| formula | space group | method | remark | result |
|---|---|---|---|---|
| PtAg₃ | Pm3̄m | DFT-LDA | doubtful | DOS within ~0.4 eV of E_F 0.308 states/eV per atom |
| Ir3Sn | Pm-3m | GGA-PBEsol | - | calculated E_g 0.00 eV |